First-principles data

crystal	symmetry	theory	remark	ratio of bulk modulus to shear modulus	compressional wave velocity [km/s]	transverse sound velocity [km/s]	average elastic wave velocity v_m [km/s]	Debye temperature (Θ_D) [K]	κ_ph,min [W m⁻¹ K⁻¹]
Ba3Al2Ge4	C2/m, no. 12	r2SCAN meta-GGA	metallic, and in good metals electrons carry most of the heat	1.41	4.19	2.53	2.80	277	0.57